First-principles data

crystal; functional; remark; activation barrier from the adsorbed reactant [eV]; energy of the transition state relative to the gas-phase reactant [eV]
the reaction HCHO* → CH2* + O* on Ni/Si-terminated NiSi(111); r2SCAN+rVV10//rev-vdW-DF2; the same calculation in rev-vdW-DF2 missed its lab check; 0.80; -1.72